First-principles data

We ran DD-RSH-CAM on Li on Mg's site in Mg2VN3 [Cmc21] (remark: further charges may be stable) and found that its trap level E$_t$ − E$_v$ (0/−1) is 0.88 eV and its trap depth E$_c$ − E$_t$ (0/−1) is 2.87 eV.

When cubic Zr$_3$SnO$_8$(111) [P-43m] (O termination above 3 O, from the bulk band edges) is calculated with HSE06, the electron affinity is 2.48 eV.

When a $\mathrm{Ta_{Hf}}$-$\mathrm{Sc_{Hf}}$ pair in polar orthorhombic HfO$_2$ [Pca2$_1$] is calculated with HSE06 (remark: shallow levels aren't counted), the highest stable charge state q$_{max}$ is 1 e.

When orthorhombic Sr$_2$IrSi$_3$(001) [Fmmm] (half a plane of Sr termination above 2 Si) is calculated with r2SCAN, the E$_{vac}$ − E$_F$ is 2.49 eV.

We ran r2SCAN on Ca2Hf3O8 [C2/m] and found that its enthalpy of formation is -3.63 eV/atom.

When tetragonal MgCdZn$_2$S$_4$(001) [I-42m] (half a plane of Zn termination above 2 S) is calculated with r2SCAN, the half the trace of the surface stress tensor (tensile positive) is -0.5 N/m.

When N on Se's site in Ba2SiSe4 [P21/m] (site 4f at 0.01 0.51 0.28) is calculated with r2SCAN+rVV10 with HSE06 band edges (remark: further charges may be stable), the zero-phonon line for electron capture in charge state 0 is 2.35 eV, the lattice reorganization energy λ (e⁻ capture, initial q = 0) is 0.79 eV, the mean phonon energy E$_{ph}$ for capture of an electron by the 0 charge state is 33 meV, the lower bound on the Huang–Rhys factor S for electron capture in charge state 0 is 23.5, the classical NMP barrier (e⁻ capture, initial charge state 0) is 0.78 eV and the PL band maximum ħω_max for radiative capture of a CBM electron in charge state 0 is 1.56 eV.

We ran HSE06 on monoclinic Pb$_2$Ti$_3$O$_8$(100) [C2/m] (Pb termination above O, from the bulk band edges) and found that its electron affinity is 2.17 eV.

We ran r2SCAN+rVV10 on monoclinic Tl$_4$ThSe$_4$ [C2/m] and found that its theoretical minimum direct band gap is 1.82 eV and its theoretical energy gap including spin-orbit interaction is 1.40 eV.

We ran r2SCAN+rVV10 on tetragonal LaScSb(103) [I4/mmm] (half a plane of Sc termination above Sb) and found that its outward displacement of the outermost Sc atoms relative to the slab centre is -0.14 Å.

We ran HSE06 on V vacancy in BaV8O21 [P-1] (site 2i at 0.46 0.18 0.08) and found that its trap level E$_t$ − E$_v$ (+1/−1) is 0.84 eV and its trap depth E$_c$ − E$_t$ (+1/−1) is 1.58 eV.

When a randomly substituted solid solution of V$_{0.062}$Ge$_{0.938}$S [Pnma] is calculated with r2SCAN+rVV10, the cell volume per atom is 20.7 Å^3/atom.